Calculated properties

compound; system; method; remark; result
bare (110) face of NiAl; O atom (bonded to Mo, and to Al of the surface) of intact adsorbed MoOCl4, coverage 1.08 per nm²; r2SCAN+rVV10; "may be in another magnetic state; at best metastable, as a reacted form is lower"; "internuclear distance of the oxygen-molybdenum bond 1.80 angstrom; O(adsorbate)-Al(surface) bond distance 1.82 angstrom; height above the topmost non-hydrogen atom of the adsorbate-free surface 1.9 angstrom"
bare Si(100) in the p(2×2) buckled-dimer reconstruction; "O atom (in ClMoO2; bonded to Mo) of the adsorbed product of the step MoO2Cl2 → MoO2Cl* + Cl*, coverage 0.85 per nm²"; r2SCAN+rVV10; the product may have lower forms; "internuclear distance of the oxygen-molybdenum bond 1.66 angstrom; height above the topmost non-hydrogen atom of the adsorbate-free surface 3.0 angstrom"
Ru(0001) with a quarter monolayer of atomic oxygen adsorbed at hcp hollows in a (2×2) arrangement; "O atom (in ClMoO2; bonded to Mo) of the adsorbed product of the step MoO2Cl2 → MoO2Cl* + Cl*, coverage 0.99 per nm²"; r2SCAN+rVV10; the product may have lower forms; "internuclear distance of the oxygen-molybdenum bond 1.69 angstrom; height above the topmost non-hydrogen atom of the adsorbate-free surface 2.9 angstrom"
Mo(110) slab with a p(2×1) array of O adatoms in threefold-coordinated hollows (½ monolayer); "O atom (in Cl3MoO; bonded to Mo) of reacted MoOCl4 (split into Cl3MoO (on Mo and O) and Cl (on Mo)), coverage 0.89 per nm²"; r2SCAN+rVV10; other products may be lower; "internuclear distance of the oxygen-molybdenum bond 1.65 angstrom; height above the topmost non-hydrogen atom of the adsorbate-free surface 2.9 angstrom"
bare RuAl(110); O atom (bonded to Mo) of intact adsorbed MoO2Cl2, coverage 1.00 per nm²; r2SCAN+rVV10; "partly dissociated, with a bond stretched by over 18%; at best metastable, as a reacted form is lower"; "internuclear distance of the oxygen-molybdenum bond 1.67 angstrom; height above the topmost non-hydrogen atom of the adsorbate-free surface 3.2 angstrom"
fluorinated m-HfO2(001) with 7.6 bridging F/nm²; O atom (bonded to Mo) of intact adsorbed MoO2Cl2, coverage 0.95 per nm²; r2SCAN+rVV10; "one of several forms of this termination; the surface is metastable, as it has a lower form; partly dissociated, with a bond stretched by over 18%"; "internuclear distance of the oxygen-molybdenum bond 1.66 angstrom; height above the topmost non-hydrogen atom of the adsorbate-free surface 2.4 angstrom"
dimerized (100) face of Si0.5Ge0.5, each dimer carrying OH on its silicon atom and H on its germanium atom, with the OH groups zigzagging from side to side along the row; "O atom (in ClMoO2; bonded to Mo; accepting an H bond from O; one of 2 alike) of the adsorbed product of the step O-H* + MoO2Cl2 → O-MoO2Cl* + HCl, coverage 0.82 per nm²"; r2SCAN+rVV10; "one random arrangement of the alloy; the product may have lower forms"; "internuclear distance of the oxygen-molybdenum bond 1.70 angstrom; H···A distance as acceptor A in O–H···A 2.07 angstrom; height above the topmost non-hydrogen atom of the adsorbate-free surface 0.7 angstrom"
hydroxylated α-Al2O3(0001), with 15.3 bridging OH per nm²; "O atom (in Cl3MoO; bonded to Mo) of the adsorbed product of the step O-H* + MoOCl4 → O-MoOCl3* + HCl, coverage 0.73 per nm²"; r2SCAN+rVV10; the product may have lower forms; "internuclear distance of the oxygen-molybdenum bond 1.67 angstrom; height above the topmost non-hydrogen atom of the adsorbate-free surface 2.3 angstrom"
clean (111) surface of copper; "O atom (in MoO2; bonded to Mo, and to Cu of the surface) of the adsorbed product of the step MoO2Cl* → MoO2* + Cl* (earlier: MoO2Cl2 dissociates at its bond to Cl), coverage 1.14 per nm²"; r2SCAN+rVV10; the product may have lower forms; "internuclear distance of the oxygen-molybdenum bond 1.77 angstrom; O(adsorbate)-Cu(surface) bond distance 2.03 angstrom; height above the topmost non-hydrogen atom of the adsorbate-free surface 2.1 angstrom"
bare hexagonal La2O3(0001); "O atom (in ClMoO2; bonded to Mo, and to La of the surface; one of 2 alike) of the adsorbed product of the step MoO2Cl2 → MoO2Cl* + Cl*, coverage 0.83 per nm²"; r2SCAN+rVV10; the product may have lower forms; "internuclear distance of the oxygen-molybdenum bond 1.76 angstrom; O(adsorbate)-La(surface) bond distance 2.43 angstrom; height above the topmost non-hydrogen atom of the adsorbate-free surface 1.9 angstrom"
clean (111) surface of platinum; "O atom (in ClMoO2; bonded to Mo, and to Pt of the surface) of the adsorbed product of the step MoO2Cl2 → MoO2Cl* + Cl*, coverage 0.94 per nm²"; r2SCAN+rVV10; "the program warned about the relaxation's electronic state; the product may have lower forms"; "internuclear distance of the oxygen-molybdenum bond 1.77 angstrom; O(adsorbate)-Pt(surface) bond distance 2.11 angstrom; height above the topmost non-hydrogen atom of the adsorbate-free surface 2.2 angstrom"
bare AlN(10-10); O atom (bonded to Mo) of intact adsorbed MoO2Cl2, coverage 1.08 per nm²; r2SCAN+rVV10; "partly dissociated, with a bond stretched by over 18%; at best metastable, as a reacted form is lower"; "internuclear distance of the oxygen-molybdenum bond 1.67 angstrom; height above the topmost non-hydrogen atom of the adsorbate-free surface 2.7 angstrom"
clean (111) surface of rhodium; "O atom (bonded to Mo, and to Rh of the surface; one of 2 alike) of intact adsorbed MoO2Cl2, coverage 1.01 per nm²"; r2SCAN+rVV10; at best metastable, as a reacted form is lower; "internuclear distance of the oxygen-molybdenum bond 1.77 angstrom; O(adsorbate)-Rh(surface) bond distance 2.07 angstrom; height above the topmost non-hydrogen atom of the adsorbate-free surface 2.2 angstrom"